Simulation summary

When AgAsMnTe4Zn [I-4] is calculated with r²SCAN, the density is 5.316 g cm⁻³, the ⟨dNN⟩ is 2.701 Å, the a is 6.360 Å, the c-axis lattice parameter is 12.56 Å and the Zn-site bond length averaged over the 4 nearest neighbours is 2.658 Å.
We ran r²SCAN on GeNiPdSiSr [Pma2] and found that its density is 6.571 g cm⁻³, its ⟨dNN⟩ is 2.565 Å, its a is 5.982 Å, its lattice parameter b is 9.803 Å, its c-axis lattice parameter is 6.092 Å and its Ge-site bond length averaged over the 7 nearest neighbours is 2.674 Å.